DFT results

A neutral Sb-on-Al antisite (SbAl) in cubic AlSb (32-atom supercell) was studied in PBEsol, where its mean radial shift ⟨Δr⟩ of the defect's first neighbours (negative if inward) equals 0.265 angstrom and its largest atomic shift in the host crystal equals 0.265 angstrom.